First-principles data

Within HSE06, K4YAc3O8 (space group R-3m, no. 166) is found to have a theoretical E_g (with SOC) of 4.14 eV.

WCrRh6 (space group P4/mmm, no. 123) was studied in r2SCAN, where its local magnetic moment on W equals 0.08 μ_B and its local magnetic moment on Cr equals 2.83 μ_B.

Within r²SCAN+rVV10, SrPb2Sn3Te6 (space group C2/m, no. 12) is found to have a Te 5s orbital occupancy per atom of 1.8, a mean energy of the filled tellurium 5s states measured from the valence band edge of -11.02 eV, a Te 5p orbital occupancy per atom of 4.5 and a mean energy of the filled tellurium 5p states measured from the valence band edge of -2.35 eV.

Within r2SCAN, YRhB4 (space group Pbam) is found to have a Fermi-level density of states of 0.22 per eV per atom.

Hf2FeGe2 (space group C2/m, no. 12) was studied in r2SCAN, where its theoretical E_g equals 0.00 eV.

Within r²SCAN shifted to the HSE06 gap, Ac2O3 (space group P-3m1) is found to have a long-wavelength limit of the optical refractive index n_∞ of 2.01, an optical dielectric constant of 4.02, a n(589 nm) of 2.04, an optical anisotropy Δn in the long-wavelength limit of 0.009, a Δn at 589 nm of 0.010 and an Abbe number (ν_d) of 40.

Within r²SCAN+U, MnPaAsO6 (space group P-31c, no. 163) is found to have a ΔE_hull of 198 meV/atom, a mass per unit volume of 6.89 g/cc and a ΔH_f (incl. SOC) of -2.423 eV atom⁻¹.

La3Al2MoO9 (space group P-3m1, no. 164) was studied in r²SCAN+U, where its magnetization M equals 0.00 μ_B/atom.